Simulation summary

[HSE] TaPt6Sn in P4/mmm: V/N = 15.9 A^3/atom
[SG4] ordered Cd0.6Zn0.4Se0.2Te0.8 in I-4m2: hole conductivity effective mass (directional harmonic mean) = 0.161 m_e, Hill-averaged shear modulus G_H = 16.33 GPa, Young's modulus (Voigt–Reuss–Hill average) = 43.85 GPa, single-crystal elastic constant C11 = 72.67 GPa, single-crystal elastic constant C12 = 27.20 GPa
[GGA-PBEsol] Tl2PbBr2I2 in C2/m: B_0 = 17 GPa
[GGA-PBEsol] TiVMoRu in F-43m, same cell size and shape as TiVMoCo: ρ(300 K) = 10.3 μΩ·cm
[DFT-LDA] NbCoSi in F-43m, +4.5% uniaxial strain along [111], other dimensions held: strain energy = 30.64 meV per atom, axial stress under uniaxial loading (tensile positive) = 14.79 GPa
[GGA-PBEsol] Rb4H4TeS3 in Cm: average Rb-site bond length (first coordination sphere) = 2.965 Å
[DD-RSH-CAM] B3PAsSb in Cm: calculated bandgap energy = 1.28 eV
[r2SCAN+D3(BJ)] Sr6Bi3IBr2 in C2/m, biaxial ε_∥ = +4.5%, (001) plane: calculated E_g (direct) = 1.257 eV